Computed values

We ran r²SCAN on r²SCAN+rVV10 geometries on a free-standing Hf0.5Zr0.5O2 slab (parent phase: monoclinic P21/c, orientation: (-111), cation layers: 6) (Hf and Zr in alternate planes, bare, doped with 2 N for O and 1 O vacancy per 44 Å² cell, dopants in the second cation layer) (remark: the same calculation in r2SCAN+rVV10 missed its lab check; includes a move of the O vacancy to the surface) and found that its energy of segregation from the center of the slab (negative if exothermic) is -0.434 eV per N.

We ran one-shot HSE06 on r²SCAN+rVV10 orbitals and geometries on a polar o-phase (Pca21) HfO2 (100) film with 6 layers of metal ions and vacuum on both sides (polar axis c, 1×2 cell, bare, doped with 2 N for O and 1 O vacancy per 51 Å² cell, dopants in the outermost cation layer) (remark: the same calculation in r2SCAN+rVV10 missed its lab check; the doped film is only metastable; the doped film is only metastable with the dopants in the middle) and found that its energy of segregation from the center of the slab (negative if exothermic) is -0.561 eV per N.

When a free-standing (100) film of 6 cation layers cut from polar orthorhombic (Pca21) ZrO2 (polar axis c, 1×2 cell, bare, doped with 2 N for O and 1 O vacancy per 51 Å² cell, dopants in the outermost cation layer) is calculated with LDA on r²SCAN+rVV10 geometries (remark: the same calculation in r2SCAN+rVV10 missed its lab check; the doped film is only metastable; the doped film is only metastable with the dopants in the middle), the energy of segregation from the center of the slab (negative if exothermic) is -0.343 eV per N.